Calculated properties

Crystal, Symmetry, Functional, Result
Mn3C, Pnma, r²SCAN, Mn 3d orbital occupancy per atom 5.6; band center ε_3d − EF of occupied Mn states -2.70 eV; C 2p orbital occupancy per atom 3.6; band center ε_2p − EF of occupied C states -4.85 eV
InMnRbCl4, "P2_1/m, #11", r2SCAN+U+rVV10, electron effective mass me* at 6° from a 0.74 m_0; me* along b 1.7 m_0; me* (6° from c*) 2.9 m_0